[DFT (r2SCAN)] MnSe (space group I-4m2): largest spin moment on one atom = 4.382 μB
[PET-MAD-S 1.6 (machine-learned potential)] SrP4 (space group P-1), K(Sr), 1 in 6: substitution energy = 1.8 eV
[WC] V4AgGaC2 (space group P-6m2), (11-20) facet, 4.3 Å film: work function = 3.9 eV
[hybrid DFT (HSE06)] RbLiZnO2 (space group C2/m): lattice constant a = 10.88 Å, lattice constant b = 3.389 Å, lattice constant c = 8.454 Å, β of the conventional cell = 117.7 °
[r²SCAN+rVV10] Cs3IrO4 (space group I4/mmm), Rh(Ir), 1 in 4: calculated widest gap near the Fermi level = 0.448 eV, calculated gap between filled and empty levels = 0.000 eV
[DFT (r2SCAN)] Mo3Se3I (space group R-3), neutral Se-on-I antisite, 28-atom cell: density of states within about 0.4 eV of the Fermi level = 0.523 states/eV per atom
[DFT (PBEsol)] MgPbSSe (space group P-6m2), Al(Mg), under +1.6% of biaxial strain in the (0001) plane (on the ordered crystal's own axes), 25% Al: lattice constant a = 3.982 Å, lattice constant c = 13.91 Å, mean distance from the doped site to its 7 nearest neighbours = 2.725 Å, change in volume per atom = 1.556 %
[DFT (r2SCAN)] ZrVGe (space group I4/mmm), (001) facet, 14.4 Å film: density of states within about 0.2 eV of the Fermi level = 0.561 states/eV per atom
[optPBE-vdW] Sn4PtS5Se5 (space group Cm): mean electron effective mass = 0.40 m_e
[hybrid DFT (HSE06)] BaHf3N4 (space group P63/mmc), P substituting for N (3-fold site), 1 in 24: density of states within about 0.4 eV of the Fermi level = 0.229 states/eV per atom
[DFT (r2SCAN)] Zr2Ti3O5 (space group C2/m): mean distance from Ti to its 4 nearest neighbours = 2.143 Å, mean distance from Zr to its 4 nearest neighbours = 2.169 Å
[DFT (r2SCAN)] AgPbSeF (space group P4/nmm), (101) surface, 11.2 Å film: electron affinity = 3.9 eV
[DFT (PBEsol)] Ti2WAl (space group Fm-3m), Hf(Ti), 1 in 16: density of states within about 0.4 eV of the Fermi level = 0.671 states/eV per atom
[DFT (r2SCAN)] beta1-Cu3Al (space group Fm-3m), Pt(Al), 1 in 8: lattice constant a = 5.792 Å, mean distance from the doped site to its 8 nearest neighbours = 2.550 Å, change in volume per atom = 0.518 %
[DFT (r2SCAN)] Hf4RuZn3 (space group P4/mmm), (110) facet, 9.2 Å film: density of states within about 0.2 eV of the Fermi level = 0.711 states/eV per atom
[DFT (r2SCAN)] BaSr3Cu2O6 (space group C2): density of states within about 0.4 eV of the Fermi level = 0.135 states/eV per atom, energy of mixing from Ba2CuO3 and Sr2CuO3 in the Immm structure = 18.74 meV/atom
[vdW-DF-cx] Ag2CuTaTe4 (space group P-42m): formation energy = 0.0 eV/atom
[hybrid DFT (HSE06)] Pb6Se5Te (space group C2/m), neutral Se vacancy (site 1 of 3), 36-atom cell: calculated gap between filled and empty levels = 0.000 eV
[DFT (r2SCAN)] BaCu4P2 (space group C2/m), (110) surface, 7.6 Å film: mean distance to the nearest neighbour = 2.373 Å, distance between the film's outermost nuclei = 6.635 Å, shortest distance between two atoms = 2.188 Å
[DFT-LDA] CaInCl3 (space group Cmcm), neutral Va(Cl) (site 2 of 2), 30-atom cell, from the pure elements (remark: doubtful: it includes the strain energy of another functional's geometry): formation energy = 4.6 eV
[SevenNet-0 (machine-learned potential)] In5Al3As8 (space group Cm), Ge(Al) (site 2 of 3), 1 in 6: substitution energy = 1.1 eV
[DFT (r2SCAN)] Pd3S2 (space group R32), (10-11) facet, 8.7 Å film: mean distance to the nearest neighbour = 2.386 Å, distance between the film's outermost nuclei = 6.527 Å, shortest distance between two atoms = 2.357 Å
[vdW-DF3-opt1] Hf4TiSSe9 (space group Cm), 2D sheet, 2 layers: calculated smallest direct gap = 0.163 eV
[hybrid DFT (HSE06)] RuNi3InSi7 (space group Cmc2_1), far pair (remark: doubtful: it includes the strain energy of another functional's geometry): interaction energy of the pair (negative for attraction) = -0.180 eV